Computed values

compound, system, theory, remark, XPS chemical shift of Y 3d5/2 from the substrate component [eV]
hydroxyl-terminated bixbyite Y₂O₃(111) with 3.1 bridging OH groups per square nanometer, "surface Y atom (bonded to 5 O, and to O of the adsorbate; 1.5 Å below the adsorbate-free surface's top heavy atom; one of 2 alike) beside reacted hexafluoroacetylacetone (enol) (split into C5HF6O2 (on Y) and H (on O)), coverage 0.52 per nm²", PBEsol ΔSCF on r2SCAN+rVV10 geometries, "its lab check passed, but had no case like this; other products may be lower; less sure for a transition metal in a compound", 0.30